Al3HfNi4 (P4/mmm, #123) / DFT-r2SCAN / unscreened Drude plasma energy 5.15 eV / energy of the lowest-lying plasmon 17.37 eV / solar-weighted absorptance of an optically thick sample 44 % / daylight transmittance of a 10 nm film 33 % / hyperbolic window width 0.00 eV / average interband contribution to Im(ε) in the 800–2500 nm range 26
Mn2NbSi (Fm-3m, #225) / DFT-r2SCAN / unscreened Drude plasma energy 3.40 eV / energy of the lowest-lying plasmon 19.31 eV / solar-weighted absorptance of an optically thick sample 48 % / daylight transmittance of a 10 nm film 21 % / average interband contribution to Im(ε) in the 800–2500 nm range 31
BaPt2Zn3 (C2/m, #12) / DFT-r2SCAN / unscreened Drude plasma energy 3.65 eV / unscreened plasma energy (minimum over polarisation directions) 2.17 eV / energy of the lowest-lying plasmon 11.20 eV / LSPR quality factor −ε′/ε″ (λ = 633 nm) 0.57 / solar-weighted absorptance of an optically thick sample 37 % / daylight transmittance of a 10 nm film 33 %
Cu2FeGa (P4/mmm, #123) / DFT-r2SCAN / unscreened Drude plasma energy 4.03 eV / unscreened plasma energy (minimum over polarisation directions) 2.13 eV / energy of the lowest-lying plasmon 16.60 eV / LSPR quality factor −ε′/ε″ (λ = 633 nm) 0.38 / solar-weighted absorptance of an optically thick sample 37 % / daylight transmittance of a 10 nm film 15 %
SrPdAgSb2 (P4/nmm) / DFT-r2SCAN / unscreened Drude plasma energy 3.67 eV / unscreened plasma energy (minimum over polarisation directions) 2.59 eV / energy of the lowest-lying plasmon 12.74 eV / LSPR quality factor −ε′/ε″ (λ = 633 nm) 0.29 / solar-weighted absorptance of an optically thick sample 47 % / daylight transmittance of a 10 nm film 57 %
Al3Ca3Zn (C2/m, #12) / DFT-r2SCAN / unscreened Drude plasma energy 3.20 eV / unscreened plasma energy (minimum over polarisation directions) 2.40 eV / energy of the lowest-lying plasmon 11.78 eV / LSPR quality factor −ε′/ε″ (λ = 633 nm) 0.50 / solar-weighted absorptance of an optically thick sample 39 % / daylight transmittance of a 10 nm film 33 %
AlRhRuY2 (Imm2, #44) / DFT-r2SCAN / unscreened Drude plasma energy 3.87 eV / unscreened plasma energy (minimum over polarisation directions) 3.09 eV / energy of the lowest-lying plasmon 12.81 eV / solar-weighted absorptance of an optically thick sample 44 % / daylight transmittance of a 10 nm film 28 % / hyperbolic window width 0.00 eV
Pd8GaGe2 (C2/m) / DFT-r2SCAN / unscreened Drude plasma energy 4.81 eV / unscreened plasma energy (minimum over polarisation directions) 4.18 eV / LSPR quality factor −ε′/ε″ (λ = 633 nm) 0.18 / solar-weighted absorptance of an optically thick sample 38 % / daylight transmittance of a 10 nm film 27 % / hyperbolic window width 0.00 eV
Hf2Rh5Ir (Pbam) / DFT-r2SCAN / unscreened Drude plasma energy 5.27 eV / unscreened plasma energy (minimum over polarisation directions) 5.08 eV / energy of the lowest-lying plasmon 10.32 eV / LSPR quality factor −ε′/ε″ (λ = 633 nm) 0.50 / solar-weighted absorptance of an optically thick sample 37 % / daylight transmittance of a 10 nm film 32 %
Ti4CoPd3 (P4/mmm) / DFT-r2SCAN / unscreened Drude plasma energy 3.86 eV / unscreened plasma energy (minimum over polarisation directions) 3.10 eV / energy of the lowest-lying plasmon 11.53 eV / LSPR quality factor −ε′/ε″ (λ = 633 nm) 0.20 / solar-weighted absorptance of an optically thick sample 39 % / daylight transmittance of a 10 nm film 32 %
Ag4CaZn2 (I4/mmm, #139) / DFT-r2SCAN / unscreened Drude plasma energy 6.04 eV / unscreened plasma energy (minimum over polarisation directions) 5.89 eV / energy of the lowest-lying plasmon 7.62 eV / LSPR quality factor −ε′/ε″ (λ = 633 nm) 1.5 / solar-weighted absorptance of an optically thick sample 23 % / daylight transmittance of a 10 nm film 32 %
Al3Pd2RhZr3 (P-62m, #189) / DFT-r2SCAN / unscreened Drude plasma energy 3.41 eV / unscreened plasma energy (minimum over polarisation directions) 2.02 eV / energy of the lowest-lying plasmon 16.26 eV / LSPR quality factor −ε′/ε″ (λ = 633 nm) 0.08 / solar-weighted absorptance of an optically thick sample 44 % / daylight transmittance of a 10 nm film 21 %
YRuSb2 (P4/nmm) / DFT-r2SCAN / unscreened Drude plasma energy 4.60 eV / unscreened plasma energy (minimum over polarisation directions) 2.49 eV / energy of the lowest-lying plasmon 16.97 eV / LSPR quality factor −ε′/ε″ (λ = 633 nm) 0.48 / solar-weighted absorptance of an optically thick sample 39 % / daylight transmittance of a 10 nm film 33 %
Al2NbPt9 (P4/mmm, #123) / DFT-r2SCAN / unscreened Drude plasma energy 2.93 eV / solar-weighted absorptance of an optically thick sample 41 % / daylight transmittance of a 10 nm film 10 % / hyperbolic window width 0.00 eV / average interband contribution to Im(ε) in the 800–2500 nm range 33
NiCu12Au3 (P4/mmm) / DFT-r2SCAN / unscreened Drude plasma energy 6.33 eV / unscreened plasma energy (minimum over polarisation directions) 6.20 eV / LSPR quality factor −ε′/ε″ (λ = 633 nm) 1.0 / solar-weighted absorptance of an optically thick sample 24 % / daylight transmittance of a 10 nm film 34 % / hyperbolic window width 0.00 eV
Au2GeLa2Pd4 (I4/mmm, #139) / DFT-r2SCAN / unscreened Drude plasma energy 4.43 eV / unscreened plasma energy (minimum over polarisation directions) 3.76 eV / energy of the lowest-lying plasmon 10.57 eV / LSPR quality factor −ε′/ε″ (λ = 633 nm) 0.31 / solar-weighted absorptance of an optically thick sample 41 % / daylight transmittance of a 10 nm film 34 %
BiGa2Sr (P2_1/m, #11) / r2SCAN+rVV10 / unscreened Drude plasma energy 4.01 eV / unscreened plasma energy (minimum over polarisation directions) 3.19 eV / energy of the lowest-lying plasmon 12.53 eV / solar-weighted absorptance of an optically thick sample 41 % / daylight transmittance of a 10 nm film 22 % / hyperbolic window width 0.00 eV
YAg2Au4Al (R-3m) / DFT-r2SCAN / unscreened Drude plasma energy 5.95 eV / unscreened plasma energy (minimum over polarisation directions) 5.33 eV / energy of the lowest-lying plasmon 11.40 eV / LSPR quality factor −ε′/ε″ (λ = 633 nm) 0.73 / solar-weighted absorptance of an optically thick sample 28 % / daylight transmittance of a 10 nm film 23 %
TaNbRh2 (P4/mmm) / DFT-r2SCAN / unscreened Drude plasma energy 7.49 eV / unscreened plasma energy (minimum over polarisation directions) 7.40 eV / energy of the lowest-lying plasmon 10.05 eV / solar-weighted absorptance of an optically thick sample 35 % / daylight transmittance of a 10 nm film 13 % / hyperbolic window width 0.00 eV
Ga3IrSc2 (Fmmm, #69) / DFT-r2SCAN / unscreened Drude plasma energy 3.86 eV / unscreened plasma energy (minimum over polarisation directions) 3.30 eV / energy of the lowest-lying plasmon 14.23 eV / solar-weighted absorptance of an optically thick sample 44 % / daylight transmittance of a 10 nm film 21 % / hyperbolic window width 0.00 eV
Al3Au4GaY2 (P-4m2, #115) / DFT-r2SCAN / unscreened Drude plasma energy 5.49 eV / unscreened plasma energy (minimum over polarisation directions) 4.38 eV / energy of the lowest-lying plasmon 12.03 eV / LSPR quality factor −ε′/ε″ (λ = 633 nm) 0.32 / solar-weighted absorptance of an optically thick sample 37 % / daylight transmittance of a 10 nm film 35 %
IrMg2Y (Cmcm, #63) / DFT-r2SCAN / unscreened Drude plasma energy 3.94 eV / unscreened plasma energy (minimum over polarisation directions) 3.27 eV / energy of the lowest-lying plasmon 13.15 eV / LSPR quality factor −ε′/ε″ (λ = 633 nm) 0.07 / solar-weighted absorptance of an optically thick sample 42 % / daylight transmittance of a 10 nm film 31 %
In4SbSe3 (I4/mmm, #139) / r2SCAN+rVV10 / unscreened Drude plasma energy 5.60 eV / unscreened plasma energy (minimum over polarisation directions) 5.54 eV / energy of the lowest-lying plasmon 14.51 eV / solar-weighted absorptance of an optically thick sample 46 % / daylight transmittance of a 10 nm film 39 % / hyperbolic window width 0.00 eV
MgNiPt2 (I4/mmm) / DFT-r2SCAN / unscreened Drude plasma energy 5.73 eV / unscreened plasma energy (minimum over polarisation directions) 5.38 eV / energy of the lowest-lying plasmon 17.90 eV / LSPR quality factor −ε′/ε″ (λ = 633 nm) 0.25 / solar-weighted absorptance of an optically thick sample 36 % / daylight transmittance of a 10 nm film 20 %